DFT results

With transition-state theory on optB88-vdW//r²SCAN+rVV10, we obtain for the reaction [C6H5N]H* + ZrCp(NMe2)3 → [C6H5N]Zr(C5H5)(NMe2)2* + HNMe2 (ZrCp(NMe2)3 = (cyclopentadienyl)tris(dimethylamido)zirconium) at a full inhibitor layer of aniline (bound by aniline + OH* → C6H6N* + H2O; 4.2 per nm²) on amorphous HfO₂ surface bearing 6.7 OH groups per nm² (10 Pa gas pressure, 1.19 nm² cell) (remark: not checked against measurements; from a constrained structure, not a true saddle; one patch of a glass that a learned potential made; with estimated vibrations) a log10 of the rate constant of the reaction from the adsorbed state in s⁻¹ (250 °C) of -24.2.